First-principles data

Crystal  Space group  System  Theory  Remark  Result
NbW$_3$S$_3$Se$_5$  P3m1  Cl$_{S}$ center (site 1 of 3), on 1 of 9 sublattice sites  HSE06+D3(BJ)  -  density of states N(E) averaged over approximately E$_F$ ± 0.4 eV 0.197 states/eV per atom
Co$_7$Ni$_5$  Pmm2  Vac$_{Ni}^{0}$ center (next to 5 Co and 7 Ni), 36-atom host supercell  HISS  doubtful: the cells may be in different spin or electronic states, so their differences needn't come from the stated change  density of states N(E) averaged over approximately E$_F$ ± 0.4 eV 0.217 states/eV per atom; electron spin polarization in an energy window around E$_F$ -2.80 %; cell spin magnetic moment 52.77 μ_B; largest local spin magnetic moment μ$_{spin}$ 2.157 μ_B
V$_2$CrCo  P4/mmm  -  LDA  -  density of states N(E) averaged over approximately E$_F$ ± 0.4 eV 1.198 states/eV per atom; largest local spin magnetic moment μ$_{spin}$ 0.000 μ_B
Ti2Pt2NiCuZn2  P-4m2  neutral Zn vacancy, 32-atom cell  HSE12  -  density of states N(E) averaged over approximately E$_F$ ± 0.4 eV 0.482 states/eV per atom